First-principles data

formula  case  functional  remark  result
reaction Ru(C2H5)Cp(CO)2* → Ru(C2H5)(CO)2* + (Cp)* on Ru(0001) precovered with 10.1 H per nm²  A = 1.59 nm²  r2SCAN+rVV10//rev-vdW-DF2  the same calculation in rev-vdW-DF2 missed its lab check on clean surfaces' barriers; the barrier may be too high, as the path starts above the reactants' lowest state; the search may have missed a lower arrangement of the layer; DFT didn't follow the whole path  Ea from the adsorbed reactant 1.42 eV; transition-state level on the energy profile, with the gas-phase reactant as zero -1.49 eV
gaseous TaCl4(NEtMe)  name: tetrachloro(ethylmethylamido)tantalum  G0W0@ωB97X-D3(BJ)//ωB97X-D3(BJ)  not checked against measurements  electron binding energy of occupied level 19, numbered downward from the highest with degenerate levels taken together 24.8 eV; electron binding energy of occupied level 20, numbered downward from the highest with degenerate levels taken together 25.0 eV; electron binding energy of occupied level 21, numbered downward from the highest with degenerate levels taken together 28.6 eV
gaseous TiF(NMe2)  name: (dimethylamido)fluorotitanium  binary-encounter-Bethe (BEB) theory on G0W0 levels//ωB97X-D3(BJ)  not checked against measurements  total electron-impact ionization cross section at 8 eV 0.162 Å²; total electron-impact ionization cross section at 10 eV 0.694 Å²; total electron-impact ionization cross section at 12 eV 1.35 Å²; total electron-impact ionization cross section at 15 eV 2.58 Å²; total electron-impact ionization cross section at 20 eV 5.41 Å²; total electron-impact ionization cross section at 30 eV 9.49 Å²
MgO  point defect O_i, total magnetic moment 1 μB for q = +1 and 0 μB for q = 0  hybrid DFT (HSE06)  from an extrapolated curve; such barriers missed their lab check, and real ones can be far lower  classical barrier for hole capture at charge state 0 (configuration-coordinate diagram) 0.08 eV; non-radiative hole-capture barrier by Marcus theory, starting from charge state 0 0.10 eV
(0001) face of alpha-quartz SiO2 bearing 9.7 geminal silanols per square nanometer  etch step (*O)2SiF2 + ClF3(g) → (*O)SiF3 + *OClF2 (ClF3 breaking the Si-O back bond), in-plane cell area of 1.44 nm²  r2SCAN+rVV10  -  ZPE(TS) − ZPE(adsorbed reactant) 0.00 eV; zero-point correction to the barrier measured from the separated reactants 0.02 eV; ΔZPE_ads (before reaction) 0.02 eV; ZPE correction to the reaction energy (separated reactants → product) 0.04 eV
Si–N bond-breaking reaction between HF2⁻ and a cluster mimicking silicon nitride (Si(NH2)3-NH2) under aqueous conditions  plus 2 explicit H2O, etchant conc. 1 M, proceeding associatively  r2SCAN-D4/SMD//B3LYP-D4  this method missed its lab check  Gibbs free energy of the reactant complex relative to the separated reactants at 25 °C 16.9 kJ mol⁻¹; ΔG‡(TS1) vs. separated reactants (Si–F formation, 25 °C) 39.0 kJ mol⁻¹; free energy of intermediate 1 (adduct) at 25 °C with respect to the separated reactants -24.6 kJ mol⁻¹; G_rel of intermediate 2 (adduct, 25 °C, reference: reactants at infinite separation) -23.7 kJ mol⁻¹; ΔG‡(TS2) with respect to the separated reactants for Si–N bond scission at 25 °C 4.4 kJ mol⁻¹; Gibbs free energy of the product complex relative to the separated reactants at 25 °C -65.9 kJ mol⁻¹
amorphous InGaZnO4 capped with amorphous SiO2 (model no. 2)  O atom (bonded to 2 Si at 1.64 to 1.65 Å with an angle of 113°; 3.2 Å from the defect's centre; 5.2 Å into the amorphous SiO2 from the interface) at an O vacancy with added H (charge +1; 5.7 Å into the amorphous SiO2 from the interface) in a stack  HSE06 ΔSCF  atoms' shifts narrowly missed their lab check; one small model of the interface; includes this model's interface dipole  core-level shift (CLS) of O 1s from its mean binding energy inside the pristine (defect-free) amorphous InGaZnO4 2.58 eV
TiN/o-Hf0.5Zr0.5O2/TiN stack in short circuit ((001)-oriented Pca2_1 film, Ti-terminated (111) electrodes)  8 cation planes thick, ordered alloy, rock-salt TiN strained to fit the film, abrupt single-domain model, polarization counted from cubic fluorite, with Ti in place of all the outermost cations at its top interface, polarized toward the top interface  LDA on r2SCAN+rVV10 geometries  not checked against measurements; sensitive to spin; the film became distorted at an interface  electric field in the film perpendicular to the interfaces (positive in the polarisation direction) -0.8 MV/cm